DFT results

Q: What does DFT-r2SCAN give for FeCu2Al4 in R-3m (ordering with R-3m symmetry, 50% of pairs unlike)?
A: The calculated density is 5.098 g/cc, the nearest-neighbor distance averaged over all atoms is 2.433 Å, the unit cell dimension a is 4.092 Å and the c-axis length is 39.21 Å.

Task: estimate the DFT-PBEsol result for Ag2C3S3 in P-1.
Answer: calculated density 4.226 g/cc, nearest-neighbor distance averaged over all atoms 1.789 Å, unit cell dimension a 4.243 Å, cell length b 8.485 Å, c-axis length 8.627 Å and average first-shell bond length around the Ag site 2.452 Å

Task: estimate the DFT-r2SCAN result for Zr3Sn in I-4.
Answer: calculated density 6.922 g/cc, nearest-neighbor distance averaged over all atoms 2.934 Å, unit cell dimension a 11.42 Å, c-axis length 5.778 Å and mean Sn-site bond distance (CN = 9) 2.997 Å

Q: What does DFT-PBEsol give for Ti3TaCo4Cu4 in Pmm2?
A: The calculated density is 9.107 g/cc, the nearest-neighbor distance averaged over all atoms is 2.519 Å, the unit cell dimension a is 3.514 Å, the cell length b is 3.756 Å, the c-axis length is 11.25 Å and the mean Cu-site bond distance (CN = 12) is 2.595 Å.

Q: What does DFT-r2SCAN give for Y5Sc3Bi6As2 in R-3m?
A: The calculated density is 7.259 g/cc, the nearest-neighbor distance averaged over all atoms is 3.017 Å, the unit cell dimension a is 8.632 Å, the c-axis length is 21.09 Å and the mean Bi-site bond distance (CN = 6) is 3.050 Å.

Q: What does r2SCAN+D3(BJ) give for HfSe2 in Pa-3?
A: The calculated density is 7.983 g/cc, the nearest-neighbor distance averaged over all atoms is 2.677 Å, the unit cell dimension a is 6.542 Å and the shortest distance between hafnium and a neighbouring atom is 2.677 Å.
In the lab, HfSe2 (P-3m1) shows a density of 7.46 g/cm³.

Q: What does r2SCAN+rVV10 give for Zr2SnSe6 in C2/m?
A: The calculated density is 5.362 g/cc, the nearest-neighbor distance averaged over all atoms is 2.672 Å, the unit cell dimension a is 16.92 Å, the cell length b is 3.800 Å, the c-axis length is 7.694 Å and the lattice angle β of the conventional cell is 104.1 deg.

Task: estimate the DFT-PBEsol result for La2Cu4P3 in I-4m2.
Answer: calculated density 6.716 g/cc, nearest-neighbor distance averaged over all atoms 2.482 Å, unit cell dimension a 3.999 Å, c-axis length 19.33 Å and average first-shell bond length around the Cu site 2.403 Å

Q: What does DFT-r2SCAN give for MnNi6Hg in P-6m2?
A: The calculated density is 10.35 g/cc, the nearest-neighbor distance averaged over all atoms is 2.507 Å, the unit cell dimension a is 5.201 Å, the c-axis length is 4.160 Å and the mean Hg-site bond distance (CN = 12) is 2.612 Å.

Q: What does DFT-HSE06 give for Li8WSe3O16 in P2?
A: The calculated density is 4.371 g/cc, the nearest-neighbor distance averaged over all atoms is 1.819 Å, the unit cell dimension a is 5.888 Å, the cell length b is 5.890 Å, the c-axis length is 8.023 Å and the lattice angle β of the conventional cell is 90.64 deg.

Task: estimate the DFT-r2SCAN result for Y3Al3Ta2O14 in C2.
Answer: calculated density 5.129 g/cc, nearest-neighbor distance averaged over all atoms 1.854 Å, unit cell dimension a 11.61 Å, cell length b 7.821 Å, c-axis length 7.018 Å and lattice angle β of the conventional cell 108.5 deg

Q: What does DFT-PBEsol give for CrInF6 in R-3?
A: The calculated density is 4.446 g/cc, the nearest-neighbor distance averaged over all atoms is 1.928 Å, the unit cell dimension a is 5.118 Å, the c-axis length is 13.87 Å and the mean In-site bond distance (CN = 6) is 2.087 Å.

Task: estimate the DFT-PBEsol result for Mg4ZnSeTe4 in I-4m2.
Answer: calculated density 4.063 g/cc, nearest-neighbor distance averaged over all atoms 2.686 Å, unit cell dimension a 4.426 Å and mean Mg-site bond distance (CN = 4) 2.730 Å

Q: What does DFT-PBEsol give for La3Mg4Lu in P4/mmm?
A: The calculated density is 5.018 g/cc, the nearest-neighbor distance averaged over all atoms is 3.310 Å, the unit cell dimension a is 3.831 Å and the mean Lu-site bond distance (CN = 8) is 3.208 Å.

Q: What does DFT-PBEsol give for Ag3VS3Te in R3m?
A: The calculated density is 4.774 g/cc, the nearest-neighbor distance averaged over all atoms is 2.356 Å, the unit cell dimension a is 8.655 Å, the c-axis length is 9.626 Å and the mean Ag-site bond distance (CN = 6) is 2.665 Å.

Q: What does DFT-r2SCAN give for Ag2Cu7 in P-31m?
A: The calculated density is 9.479 g/cc, the nearest-neighbor distance averaged over all atoms is 2.539 Å, the unit cell dimension a is 4.586 Å, the c-axis length is 6.352 Å and the mean Ag-site bond distance (CN = 12) is 2.662 Å.

Task: estimate the DFT-r2SCAN result for BeHgCuSe3 in Imm2.
Answer: calculated density 6.485 g/cc, nearest-neighbor distance averaged over all atoms 2.363 Å, unit cell dimension a 3.801 Å, cell length b 3.846 Å and c-axis length 17.86 Å

Q: What does r2SCAN+D3(BJ) give for Ag2TeCl6 in R3 (ordering with R3 symmetry, 33% of pairs unlike)?
A: The calculated density is 3.961 g/cc, the nearest-neighbor distance averaged over all atoms is 2.520 Å, the unit cell dimension a is 6.631 Å and the c-axis length is 36.73 Å.

Q: What does DFT-r2SCAN give for AlV4Mo5 in P4/mmm?
A: The calculated density is 8.122 g/cc, the nearest-neighbor distance averaged over all atoms is 2.645 Å, the unit cell dimension a is 3.078 Å, the c-axis length is 15.34 Å and the average first-shell bond length around the V site is 2.764 Å.

Task: estimate the DFT-r2SCAN result for TiNb2In in P42/mmc.
Answer: calculated density 7.838 g/cc, nearest-neighbor distance averaged over all atoms 2.691 Å, unit cell dimension a 5.243 Å, c-axis length 5.372 Å and mean In-site bond distance (CN = 12) 2.955 Å

Task: estimate the DFT-r2SCAN result for Cd3SbCl3 in Pm-3m.
Answer: calculated density 5.124 g/cc, nearest-neighbor distance averaged over all atoms 2.840 Å, unit cell dimension a 5.680 Å and mean Cl-site bond distance (CN = 4) 2.840 Å

Q: What does DFT-r2SCAN give for Na2O in P42/mnm?
A: The calculated density is 2.096 g/cc, the nearest-neighbor distance averaged over all atoms is 2.279 Å, the unit cell dimension a is 5.196 Å, the c-axis length is 3.638 Å and the mean Na-site bond distance (CN = 3) is 2.288 Å.
In the lab, Na2O (Fm-3m) shows a density of 2.36 g/cm³.

Q: What does DFT-r2SCAN give for Zr2RuGe2 in P4/mbm?
A: The calculated density is 8.151 g/cc, the nearest-neighbor distance averaged over all atoms is 2.590 Å, the unit cell dimension a is 6.474 Å, the c-axis length is 4.168 Å and the mean Zr-site bond distance (CN = 15) is 3.097 Å.

Task: estimate the DFT-PBEsol result for FeCuS3 in R-3.
Answer: calculated density 4.862 g/cc, nearest-neighbor distance averaged over all atoms 2.200 Å, unit cell dimension a 5.790 Å, c-axis length 15.21 Å and mean S-site bond distance (CN = 4) 2.305 Å

Q: What does DFT-r2SCAN give for BaSrPt2O6 in P3m1?
A: The calculated density is 7.768 g/cc, the nearest-neighbor distance averaged over all atoms is 2.154 Å, the unit cell dimension a is 5.616 Å, the c-axis length is 5.565 Å and the mean Pt-site bond distance (CN = 6) is 2.037 Å.

Task: estimate the DFT-HSE06 result for Pb2Sc2O5 in P4/mmm.
Answer: calculated density 7.292 g/cc, nearest-neighbor distance averaged over all atoms 2.189 Å, unit cell dimension a 4.083 Å, c-axis length 7.984 Å and average first-shell bond length around the Pb site 2.868 Å

Task: estimate the DFT-r2SCAN result for PdSe2 in Pnnm.
Answer: calculated density 7.037 g/cc, nearest-neighbor distance averaged over all atoms 2.459 Å, unit cell dimension a 5.101 Å, cell length b 6.190 Å, c-axis length 3.951 Å and mean Pd-site bond distance (CN = 6) 2.611 Å
In the lab, PdSe2 (distorted pyrite-type orthorhombic, Pbca) shows a density of 6.77 g/cm³.

Task: estimate the DFT-PBEsol result for AuPbTeF in P4/nmm.
Answer: calculated density 10.63 g/cc, nearest-neighbor distance averaged over all atoms 2.718 Å, unit cell dimension a 4.149 Å and mean Au-site bond distance (CN = 8) 2.908 Å

Q: What does DFT-PBEsol give for NbNiAs in P-62m?
A: The calculated density is 8.994 g/cc, the nearest-neighbor distance averaged over all atoms is 2.423 Å, the unit cell dimension a is 6.125 Å, the c-axis length is 3.861 Å and the mean Ni-site bond distance (CN = 4) is 2.402 Å.

Q: What does r2SCAN+D3(BJ) give for HfV2SSe5 in P3m1?
A: The calculated density is 6.114 g/cc, the nearest-neighbor distance averaged over all atoms is 2.525 Å, the unit cell dimension a is 3.524 Å, the c-axis length is 17.86 Å and the mean V-site bond distance (CN = 6) is 2.492 Å.

Task: estimate the r2SCAN+D3(BJ) result for SnS2 in R-3m.
Answer: calculated density 4.368 g/cc, nearest-neighbor distance averaged over all atoms 2.568 Å, unit cell dimension a 3.659 Å, c-axis length 17.99 Å and mean S-site bond distance (CN = 3) 2.568 Å
As measured, SnS2 (hexagonal, P-3m1) has a density of 4.5 g/cm³.

Task: estimate the DFT-r2SCAN result for TaSi2 in C2/m.
Answer: calculated density 8.052 g/cc, nearest-neighbor distance averaged over all atoms 2.584 Å, unit cell dimension a 9.381 Å, cell length b 2.799 Å, c-axis length 8.223 Å and lattice angle β of the conventional cell 115.0 deg
In experiments on TaSi2 (P6222), the density is 9.1 g/cm³ (ceramic, 298 K).